Relaxed structures from a DFT study of a neutral Ga atom on Si's site in clean Si(001)-2×1, strained by +3.0% in its plane

They can include metastable forms and reference structures, such as a clean host or a free molecule. Learned potentials proposed many of the starting structures, and made any amorphous part.

A slab (GaH32Si223, net moment 1 μB), relaxed in r2SCAN+rVV10 with the first 64 atoms held:
256
Lattice="15.836 0 0 0 15.836 0 0 0 30" pbc="T T F"
H 1.154 1.98 6
H 2.805 1.98 6
H 5.113 1.98 6
H 6.764 1.98 6
H 9.072 1.98 6
H 10.723 1.98 6
H 13.031 1.98 6
H 14.682 1.98 6
H 1.154 5.939 6
H 2.805 5.939 6
H 5.113 5.939 6
H 6.764 5.939 6
H 9.072 5.939 6
H 10.723 5.939 6
H 13.031 5.939 6
H 14.682 5.939 6
H 1.154 9.898 6
H 2.805 9.898 6
H 5.113 9.898 6
H 6.764 9.898 6
H 9.072 9.898 6
H 10.723 9.898 6
H 13.031 9.898 6
H 14.682 9.898 6
H 1.154 13.857 6
H 2.805 13.857 6
H 5.113 13.857 6
H 6.764 13.857 6
H 9.072 13.857 6
H 10.723 13.857 6
H 13.031 13.857 6
H 14.682 13.857 6
Si 0 1.98 6.942
Si 3.959 1.98 6.942
Si 7.918 1.98 6.942
Si 11.877 1.98 6.942
Si 0 5.939 6.942
Si 3.959 5.939 6.942
Si 7.918 5.939 6.942
Si 11.877 5.939 6.942
Si 0 9.898 6.942
Si 3.959 9.898 6.942
Si 7.918 9.898 6.942
Si 11.877 9.898 6.942
Si 0 13.857 6.942
Si 3.959 13.857 6.942
Si 7.918 13.857 6.942
Si 11.877 13.857 6.942
Si 0 0 8.273
Si 3.959 0 8.273
Si 7.918 0 8.273
Si 11.877 0 8.273
Si 0 3.959 8.273
Si 3.959 3.959 8.273
Si 7.918 3.959 8.273
Si 11.877 3.959 8.273
Si 0 7.918 8.273
Si 3.959 7.918 8.273
Si 7.918 7.918 8.273
Si 11.877 7.918 8.273
Si 0 11.877 8.273
Si 3.959 11.877 8.273
Si 7.918 11.877 8.273
Si 11.877 11.877 8.273
Si 1.98 -0.001 9.598
Si 5.939 0 9.604
Si 9.898 0 9.597
Si 13.856 0 9.604
Si 1.98 3.959 9.597
Si 5.939 3.959 9.604
Si 9.897 3.959 9.597
Si 13.856 3.959 9.605
Si 1.98 7.918 9.597
Si 5.939 7.918 9.604
Si 9.898 7.918 9.597
Si 13.856 7.918 9.604
Si 1.98 11.877 9.597
Si 5.939 11.877 9.604
Si 9.897 11.877 9.597
Si 13.856 11.877 9.604
Si 1.98 1.979 10.922
Si 5.939 1.979 10.934
Si 9.897 1.98 10.922
Si 13.856 1.979 10.935
Si 1.98 5.939 10.922
Si 5.939 5.939 10.935
Si 9.897 5.939 10.921
Si 13.856 5.939 10.935
Si 1.98 9.898 10.923
Si 5.94 9.897 10.935
Si 9.897 9.898 10.922
Si 13.855 9.898 10.935
Si 1.98 13.855 10.925
Si 5.94 13.856 10.936
Si 9.897 13.856 10.922
Si 13.854 13.856 10.935
Si 0.008 1.979 12.256
Si 3.953 1.98 12.256
Si 7.926 1.98 12.256
Si 11.868 1.98 12.257
Si 0.007 5.94 12.256
Si 3.952 5.94 12.256
Si 7.926 5.94 12.257
Si 11.868 5.94 12.256
Si 0.007 9.897 12.255
Si 3.953 9.898 12.256
Si 7.927 9.897 12.257
Si 11.868 9.898 12.257
Si 0.005 13.854 12.256
Si 3.954 13.856 12.258
Si 7.927 13.855 12.258
Si 11.867 13.855 12.258
Si 3.95 0.001 13.585
Si 7.928 0 13.585
Si 11.862 0 13.584
Si 0.011 3.96 13.582
Si 3.952 3.961 13.583
Si 7.931 3.96 13.584
Si 11.866 3.96 13.584
Si 0.007 7.919 13.585
Si 3.948 7.919 13.585
Si 7.927 7.918 13.587
Si 11.861 7.92 13.585
Si 0.007 11.874 13.586
Si 3.954 11.875 13.587
Si 7.933 11.875 13.587
Si 11.865 11.876 13.588
Si 0.009 15.834 13.582
Si 1.979 -0.001 14.933
Si 5.94 0.001 14.89
Si 9.894 0.001 14.941
Si 1.982 3.961 14.931
Si 5.942 3.961 14.888
Si 9.899 3.961 14.938
Si 13.857 3.961 14.885
Si 1.977 7.921 14.936
Si 5.938 7.918 14.891
Si 9.894 7.918 14.943
Si 13.851 7.92 14.887
Si 1.981 11.878 14.931
Si 5.947 11.873 14.893
Si 9.899 11.873 14.945
Si 13.853 11.871 14.895
Si 13.853 15.834 14.883
Si 5.942 1.984 16.206
Si 13.854 1.978 16.196
Si 5.939 5.939 16.208
Si 13.852 5.942 16.202
Si 5.944 9.894 16.215
Si 13.845 9.89 16.217
Si 5.944 13.855 16.205
Si 13.859 13.857 16.203
Si 1.978 1.981 16.266
Si 9.897 1.984 16.279
Si 1.978 5.94 16.271
Si 9.896 5.938 16.281
Si 1.977 9.903 16.271
Si 9.894 9.893 16.29
Si 1.986 13.855 16.271
Si 9.899 13.856 16.279
Si 3.994 1.981 17.558
Si 7.882 1.991 17.577
Si 11.918 1.983 17.565
Si 15.796 1.982 17.554
Si 3.994 5.942 17.566
Si 7.879 5.939 17.576
Si 11.914 5.937 17.572
Si 15.795 5.942 17.559
Si 3.994 9.905 17.563
Si 7.883 9.887 17.592
Si 11.904 9.881 17.594
Si 15.796 9.901 17.565
Si 4.003 13.853 17.566
Si 7.882 13.855 17.573
Si 11.92 13.856 17.567
Si 15.805 13.858 17.561
Si 4.024 0.001 18.882
Si 7.887 0.005 18.893
Si 11.948 0.004 18.889
Si 15.811 0.005 18.882
Si 3.988 3.957 18.888
Si 7.854 3.969 18.916
Si 11.917 3.96 18.896
Si 15.759 3.96 18.878
Si 4.009 7.929 18.883
Si 7.876 7.901 18.927
Si 11.913 7.892 18.934
Si 15.795 7.92 18.887
Si 4.003 11.878 18.901
Si 7.86 11.876 18.908
Si 11.917 11.878 18.898
Si 15.782 11.882 18.891
Si 2.006 0.01 20.105
Si 1.943 3.957 20.086
Si 9.892 3.969 20.12
Si 1.989 7.913 20.106
Si 1.969 11.878 20.114
Si 9.888 11.87 20.118
Si 9.922 15.83 20.107
Si 9.889 7.863 20.188
Si 5.955 0.009 20.319
Si 13.892 0.012 20.318
Si 5.902 3.975 20.337
Si 13.843 3.963 20.338
Si 5.926 7.915 20.328
Si 13.878 7.91 20.334
Si 13.851 11.885 20.328
Si 5.928 11.876 20.353
Si 1.982 1.989 21.387
Si 9.955 1.982 21.375
Si 1.939 5.93 21.377
Si 2.003 9.897 21.401
Si 9.925 9.894 21.408
Si 2.006 13.861 21.394
Si 9.935 13.851 21.401
Si 9.921 5.863 21.532
Si 5.921 1.986 21.693
Si 13.888 1.979 21.704
Si 13.889 5.941 21.724
Si 5.834 5.952 21.704
Si 5.942 9.883 21.722
Si 13.863 9.899 21.688
Si 5.932 13.88 21.705
Si 13.861 13.875 21.69
Si 3.832 1.902 22.913
Si 11.794 1.911 22.886
Si 8.042 2 22.858
Si 0.138 2.098 22.918
Si 0.128 5.818 22.924
Si 3.767 6.028 22.886
Si 11.828 6.005 22.95
Si 3.842 9.797 22.917
Si 11.787 9.832 22.895
Si 0.115 9.916 22.879
Si 8.056 9.946 22.91
Si 0.12 13.853 22.876
Si 8.04 13.854 22.886
Si 3.841 13.967 22.912
Si 11.78 13.97 22.9
Ga 7.798 6.005 23.091
Si 9.055 0.017 23.566
Si 1.051 0.053 23.605
Si 2.924 3.959 23.612
Si 8.912 4.029 23.643
Si 1.029 7.874 23.609
Si 9.009 7.944 23.666
Si 11.078 11.901 23.747
Si 3.159 11.882 23.76
Si 11.205 3.948 23.902
Si 0.868 11.885 23.933
Si 8.796 11.908 23.959
Si 11.239 7.94 24.209
Si 3.266 0.019 24.269
Si 11.256 0.025 24.259
Si 0.704 3.955 24.313
Si 3.242 7.904 24.257

A slab (GaH32Si223, net moment 3 μB), relaxed in r2SCAN+rVV10 with the first 64 atoms held:
256
Lattice="15.836 0 0 0 15.836 0 0 0 30" pbc="T T F"
H 1.154 1.98 6
H 2.805 1.98 6
H 5.113 1.98 6
H 6.764 1.98 6
H 9.072 1.98 6
H 10.723 1.98 6
H 13.031 1.98 6
H 14.682 1.98 6
H 1.154 5.939 6
H 2.805 5.939 6
H 5.113 5.939 6
H 6.764 5.939 6
H 9.072 5.939 6
H 10.723 5.939 6
H 13.031 5.939 6
H 14.682 5.939 6
H 1.154 9.898 6
H 2.805 9.898 6
H 5.113 9.898 6
H 6.764 9.898 6
H 9.072 9.898 6
H 10.723 9.898 6
H 13.031 9.898 6
H 14.682 9.898 6
H 1.154 13.857 6
H 2.805 13.857 6
H 5.113 13.857 6
H 6.764 13.857 6
H 9.072 13.857 6
H 10.723 13.857 6
H 13.031 13.857 6
H 14.682 13.857 6
Si 0 1.98 6.942
Si 3.959 1.98 6.942
Si 7.918 1.98 6.942
Si 11.877 1.98 6.942
Si 0 5.939 6.942
Si 3.959 5.939 6.942
Si 7.918 5.939 6.942
Si 11.877 5.939 6.942
Si 0 9.898 6.942
Si 3.959 9.898 6.942
Si 7.918 9.898 6.942
Si 11.877 9.898 6.942
Si 0 13.857 6.942
Si 3.959 13.857 6.942
Si 7.918 13.857 6.942
Si 11.877 13.857 6.942
Si 0 0 8.273
Si 3.959 0 8.273
Si 7.918 0 8.273
Si 11.877 0 8.273
Si 0 3.959 8.273
Si 3.959 3.959 8.273
Si 7.918 3.959 8.273
Si 11.877 3.959 8.273
Si 0 7.918 8.273
Si 3.959 7.918 8.273
Si 7.918 7.918 8.273
Si 11.877 7.918 8.273
Si 0 11.877 8.273
Si 3.959 11.877 8.273
Si 7.918 11.877 8.273
Si 11.877 11.877 8.273
Si 1.98 0 9.597
Si 5.939 0 9.604
Si 9.897 0 9.597
Si 13.856 0 9.604
Si 1.98 3.959 9.597
Si 5.939 3.959 9.604
Si 9.898 3.959 9.597
Si 13.856 3.959 9.604
Si 1.98 7.918 9.597
Si 5.939 7.918 9.604
Si 9.897 7.918 9.597
Si 13.856 7.918 9.604
Si 1.98 11.878 9.598
Si 5.939 11.877 9.604
Si 9.898 11.877 9.597
Si 13.856 11.877 9.604
Si 1.98 1.98 10.923
Si 5.939 1.98 10.934
Si 9.897 1.98 10.922
Si 13.856 1.98 10.935
Si 1.98 5.938 10.922
Si 5.939 5.938 10.934
Si 9.897 5.938 10.922
Si 13.856 5.938 10.935
Si 1.98 9.897 10.922
Si 5.939 9.897 10.934
Si 9.898 9.898 10.922
Si 13.857 9.897 10.935
Si 1.98 13.858 10.924
Si 5.939 13.857 10.935
Si 9.897 13.856 10.923
Si 13.855 13.857 10.934
Si 0.007 1.98 12.255
Si 3.953 1.98 12.256
Si 7.926 1.98 12.256
Si 11.868 1.98 12.256
Si 0.007 5.937 12.256
Si 3.952 5.938 12.256
Si 7.926 5.937 12.256
Si 11.869 5.938 12.256
Si 0.008 9.897 12.256
Si 3.953 9.897 12.256
Si 7.926 9.897 12.257
Si 11.87 9.897 12.257
Si 0.005 13.858 12.256
Si 3.954 13.857 12.258
Si 7.926 13.856 12.258
Si 11.868 13.857 12.258
Si 0.008 0.002 13.585
Si 3.953 0.002 13.585
Si 7.932 0.001 13.585
Si 11.866 0.002 13.586
Si 0.007 3.957 13.585
Si 3.948 3.959 13.586
Si 7.926 3.959 13.587
Si 11.862 3.959 13.585
Si 0.012 7.916 13.583
Si 3.952 7.917 13.584
Si 7.932 7.916 13.584
Si 11.868 7.917 13.585
Si 0.01 11.878 13.582
Si 3.949 11.876 13.585
Si 7.926 11.876 13.586
Si 11.866 11.877 13.585
Si 1.98 -0.001 14.931
Si 5.946 0.004 14.89
Si 9.899 0.003 14.941
Si 13.853 0.005 14.893
Si 1.977 3.957 14.936
Si 5.936 3.959 14.892
Si 9.894 3.96 14.941
Si 13.851 3.959 14.888
Si 1.982 7.915 14.933
Si 5.943 7.915 14.887
Si 9.9 7.916 14.938
Si 13.858 7.916 14.887
Si 1.979 11.877 14.934
Si 5.937 11.875 14.893
Si 9.896 11.875 14.936
Si 13.857 11.878 14.887
Si 5.942 1.982 16.213
Si 13.844 1.986 16.215
Si 5.939 5.939 16.209
Si 13.854 5.936 16.205
Si 5.943 9.891 16.207
Si 13.86 9.897 16.202
Si 5.942 13.86 16.206
Si 13.861 13.858 16.204
Si 1.974 1.974 16.271
Si 9.894 1.983 16.284
Si 1.978 5.937 16.274
Si 9.897 5.938 16.28
Si 1.98 9.895 16.268
Si 9.9 9.896 16.276
Si 1.984 13.859 16.271
Si 9.9 13.855 16.273
Si 3.991 1.971 17.562
Si 7.882 1.989 17.586
Si 11.902 1.993 17.589
Si 15.793 1.977 17.565
Si 3.994 5.936 17.567
Si 7.88 5.939 17.576
Si 11.914 5.938 17.572
Si 15.796 5.936 17.565
Si 3.994 9.892 17.56
Si 7.885 9.891 17.573
Si 11.919 9.897 17.564
Si 15.802 9.893 17.564
Si 4 13.862 17.567
Si 7.885 13.856 17.567
Si 11.917 13.856 17.563
Si 15.807 13.859 17.564
Si 3.997 0.002 18.908
Si 15.778 0.002 18.897
Si 4.006 3.947 18.882
Si 7.878 3.972 18.922
Si 11.914 3.978 18.929
Si 15.791 3.954 18.889
Si 3.986 7.917 18.895
Si 7.86 7.914 18.909
Si 11.916 7.919 18.892
Si 15.77 7.913 18.894
Si 4.027 11.875 18.877
Si 7.888 11.875 18.893
Si 11.95 11.876 18.89
Si 15.812 11.876 18.883
Si 7.864 15.833 18.897
Si 11.914 15.833 18.894
Si 1.962 0.002 20.129
Si 9.887 0.004 20.115
Si 1.985 3.953 20.103
Si 1.953 7.915 20.121
Si 9.894 7.909 20.12
Si 2.011 11.875 20.093
Si 9.923 11.885 20.108
Si 9.891 4.009 20.182
Si 5.926 3.957 20.323
Si 13.873 3.958 20.336
Si 5.911 7.912 20.328
Si 13.839 7.919 20.334
Si 5.955 11.873 20.319
Si 13.893 11.877 20.32
Si 5.934 15.828 20.339
Si 13.842 15.824 20.328
Si 1.97 1.997 21.417
Si 9.924 1.981 21.403
Si 1.931 5.918 21.4
Si 1.988 9.904 21.393
Si 9.953 9.896 21.377
Si 1.991 13.844 21.393
Si 9.934 13.863 21.402
Si 9.918 6.007 21.523
Si 5.962 1.978 21.703
Si 13.865 1.967 21.692
Si 5.864 5.932 21.682
Si 13.867 5.936 21.707
Si 5.918 9.897 21.694
Si 13.884 9.907 21.696
Si 5.926 13.84 21.707
Si 13.879 13.844 21.701
Si 0.104 1.883 22.905
Si 8.063 1.922 22.911
Si 3.871 1.99 22.897
Si 11.787 2.046 22.891
Si 3.808 5.918 22.866
Si 11.817 5.869 22.946
Si 0.097 6.025 22.907
Si 0.133 9.816 22.902
Si 8.038 9.887 22.858
Si 3.831 10.004 22.918
Si 11.795 9.972 22.885
Si 3.833 13.741 22.917
Si 11.787 13.745 22.897
Si 0.136 13.932 22.903
Si 8.037 13.868 22.887
Ga 7.82 5.879 23.079
Si 8.913 7.864 23.64
Si 2.92 7.951 23.6
Si 1.018 11.873 23.612
Si 9.049 11.87 23.565
Si 2.942 15.799 23.605
Si 9.007 3.93 23.661
Si 0.776 3.952 23.75
Si 11.058 15.812 23.715
Si 11.201 7.933 23.888
Si 3.122 3.955 23.984
Si 8.783 15.803 23.986
Si 11.237 3.934 24.212
Si 0.699 7.923 24.246
Si 0.716 15.826 24.244
Si 3.243 11.873 24.29
Si 11.249 11.857 24.254

A slab (GaH32Si223, net moment 1 μB), relaxed in r2SCAN+rVV10 with the first 64 atoms held:
256
Lattice="15.836 0 0 0 15.836 0 0 0 30" pbc="T T F"
H 1.154 1.98 6
H 2.805 1.98 6
H 5.113 1.98 6
H 6.764 1.98 6
H 9.072 1.98 6
H 10.723 1.98 6
H 13.031 1.98 6
H 14.682 1.98 6
H 1.154 5.939 6
H 2.805 5.939 6
H 5.113 5.939 6
H 6.764 5.939 6
H 9.072 5.939 6
H 10.723 5.939 6
H 13.031 5.939 6
H 14.682 5.939 6
H 1.154 9.898 6
H 2.805 9.898 6
H 5.113 9.898 6
H 6.764 9.898 6
H 9.072 9.898 6
H 10.723 9.898 6
H 13.031 9.898 6
H 14.682 9.898 6
H 1.154 13.857 6
H 2.805 13.857 6
H 5.113 13.857 6
H 6.764 13.857 6
H 9.072 13.857 6
H 10.723 13.857 6
H 13.031 13.857 6
H 14.682 13.857 6
Si 0 1.98 6.942
Si 3.959 1.98 6.942
Si 7.918 1.98 6.942
Si 11.877 1.98 6.942
Si 0 5.939 6.942
Si 3.959 5.939 6.942
Si 7.918 5.939 6.942
Si 11.877 5.939 6.942
Si 0 9.898 6.942
Si 3.959 9.898 6.942
Si 7.918 9.898 6.942
Si 11.877 9.898 6.942
Si 0 13.857 6.942
Si 3.959 13.857 6.942
Si 7.918 13.857 6.942
Si 11.877 13.857 6.942
Si 0 0 8.273
Si 3.959 0 8.273
Si 7.918 0 8.273
Si 11.877 0 8.273
Si 0 3.959 8.273
Si 3.959 3.959 8.273
Si 7.918 3.959 8.273
Si 11.877 3.959 8.273
Si 0 7.918 8.273
Si 3.959 7.918 8.273
Si 7.918 7.918 8.273
Si 11.877 7.918 8.273
Si 0 11.877 8.273
Si 3.959 11.877 8.273
Si 7.918 11.877 8.273
Si 11.877 11.877 8.273
Si 1.98 0 9.597
Si 5.939 0 9.604
Si 9.897 0 9.597
Si 13.856 0 9.604
Si 1.98 3.959 9.597
Si 5.939 3.959 9.604
Si 9.898 3.959 9.597
Si 13.856 3.959 9.604
Si 1.98 7.918 9.597
Si 5.939 7.917 9.604
Si 9.897 7.918 9.597
Si 13.856 7.917 9.604
Si 1.98 11.878 9.598
Si 5.939 11.877 9.604
Si 9.898 11.877 9.597
Si 13.856 11.877 9.604
Si 1.98 1.98 10.923
Si 5.939 1.98 10.935
Si 9.897 1.98 10.922
Si 13.855 1.98 10.935
Si 1.98 5.938 10.923
Si 5.939 5.938 10.935
Si 9.897 5.938 10.922
Si 13.856 5.938 10.935
Si 1.98 9.897 10.922
Si 5.94 9.897 10.934
Si 9.898 9.897 10.921
Si 13.856 9.897 10.935
Si 1.98 13.858 10.924
Si 5.94 13.857 10.935
Si 9.897 13.857 10.922
Si 13.854 13.857 10.935
Si 0.006 1.98 12.256
Si 3.953 1.981 12.256
Si 7.926 1.981 12.257
Si 11.868 1.981 12.257
Si 0.007 5.936 12.256
Si 3.952 5.937 12.256
Si 7.926 5.937 12.257
Si 11.868 5.938 12.257
Si 0.007 9.897 12.255
Si 3.953 9.897 12.256
Si 7.927 9.896 12.256
Si 11.868 9.897 12.256
Si 0.005 13.859 12.256
Si 3.954 13.858 12.258
Si 7.927 13.857 12.257
Si 11.867 13.858 12.257
Si 0.007 0.002 13.586
Si 3.954 0.003 13.586
Si 7.933 0.002 13.585
Si 11.865 0.002 13.587
Si 0.007 3.957 13.586
Si 3.947 3.959 13.586
Si 7.927 3.959 13.588
Si 11.861 3.959 13.587
Si 0.011 7.916 13.583
Si 3.952 7.917 13.583
Si 7.933 7.916 13.584
Si 11.867 7.917 13.585
Si 0.009 11.878 13.581
Si 3.95 11.877 13.584
Si 7.929 11.876 13.583
Si 11.863 11.877 13.583
Si 1.98 -0.001 14.931
Si 5.946 0.005 14.891
Si 9.899 0.004 14.943
Si 13.852 0.006 14.893
Si 1.977 3.957 14.937
Si 5.936 3.959 14.893
Si 9.893 3.96 14.944
Si 13.851 3.958 14.89
Si 1.982 7.915 14.933
Si 5.944 7.915 14.887
Si 9.9 7.916 14.94
Si 13.858 7.916 14.887
Si 1.978 11.877 14.932
Si 5.94 11.876 14.888
Si 9.895 11.876 14.938
Si 13.854 11.878 14.883
Si 5.941 1.983 16.215
Si 13.843 1.986 16.217
Si 5.938 5.939 16.211
Si 13.853 5.936 16.207
Si 5.946 9.893 16.203
Si 13.857 9.899 16.199
Si 5.945 13.858 16.202
Si 13.859 13.856 16.202
Si 1.974 1.974 16.272
Si 9.893 1.984 16.289
Si 1.977 5.937 16.274
Si 9.896 5.938 16.285
Si 1.979 9.896 16.266
Si 9.899 9.896 16.278
Si 1.984 13.858 16.269
Si 9.9 13.856 16.275
Si 3.989 1.97 17.564
Si 7.88 1.989 17.59
Si 11.902 1.994 17.594
Si 15.792 1.976 17.566
Si 3.993 5.936 17.569
Si 7.878 5.939 17.579
Si 11.915 5.937 17.576
Si 15.795 5.936 17.566
Si 3.998 9.894 17.553
Si 7.884 9.891 17.575
Si 11.92 9.897 17.566
Si 15.799 9.895 17.559
Si 4.004 13.859 17.56
Si 7.884 13.857 17.569
Si 11.918 13.856 17.565
Si 15.804 13.857 17.56
Si 4.002 3.947 18.885
Si 7.876 3.974 18.927
Si 11.916 3.979 18.937
Si 15.792 3.954 18.889
Si 3.987 7.923 18.888
Si 7.857 7.914 18.913
Si 11.916 7.919 18.895
Si 15.766 7.918 18.889
Si 4.032 11.875 18.872
Si 7.888 11.874 18.894
Si 11.951 11.876 18.891
Si 15.812 11.876 18.882
Si 3.998 15.831 18.9
Si 7.861 15.833 18.901
Si 11.915 15.832 18.897
Si 15.775 15.832 18.892
Si 9.886 0.005 20.116
Si 1.982 3.953 20.109
Si 1.952 7.927 20.105
Si 9.893 7.909 20.121
Si 2.016 11.873 20.087
Si 9.924 11.885 20.109
Si 1.962 15.824 20.114
Si 9.89 4.011 20.187
Si 5.92 3.958 20.326
Si 13.879 3.958 20.344
Si 5.905 7.913 20.331
Si 13.841 7.919 20.337
Si 5.955 11.873 20.32
Si 13.893 11.876 20.322
Si 5.928 15.827 20.342
Si 13.843 15.823 20.331
Si 1.965 1.977 21.402
Si 9.923 1.981 21.407
Si 1.926 5.936 21.385
Si 1.989 9.905 21.388
Si 9.953 9.896 21.378
Si 1.992 13.841 21.387
Si 9.934 13.863 21.403
Si 9.917 6.01 21.528
Si 5.953 1.98 21.708
Si 13.872 1.963 21.7
Si 5.853 5.932 21.688
Si 13.878 5.94 21.716
Si 5.915 9.9 21.698
Si 13.884 9.907 21.698
Si 5.923 13.838 21.711
Si 13.877 13.842 21.704
Si 0.119 1.873 22.907
Si 8.058 1.922 22.911
Si 3.85 1.995 22.889
Si 11.788 2.045 22.893
Si 3.786 5.92 22.857
Si 11.821 5.87 22.948
Si 0.115 6.042 22.911
Si 0.135 9.819 22.904
Si 8.037 9.886 22.86
Si 3.829 10.017 22.928
Si 11.794 9.971 22.888
Si 3.83 13.729 22.925
Si 11.786 13.741 22.901
Si 0.138 13.922 22.902
Si 8.036 13.868 22.888
Ga 7.809 5.881 23.086
Si 8.911 7.862 23.645
Si 2.903 7.97 23.598
Si 1.03 11.87 23.619
Si 9.05 11.868 23.566
Si 2.933 15.785 23.604
Si 9.002 3.932 23.66
Si 0.803 3.955 23.744
Si 11.051 15.811 23.709
Si 3.087 3.958 23.949
Si 11.202 7.932 23.894
Si 8.779 15.803 23.987
Si 11.231 3.935 24.207
Si 0.715 15.812 24.237
Si 0.692 7.936 24.261
Si 3.253 11.874 24.322
Si 11.249 11.854 24.261
